DFT results

formula & symmetry & theory & result \\
\hline
GeHfTa & Pnma, orthorhombic & r²SCAN+rVV10 & bulk modulus B$_{0}$ 176 GPa \\
K2Cu2SnTe4 & Ibam & r²SCAN+rVV10 & enthalpy of formation -0.54 eV per atom \\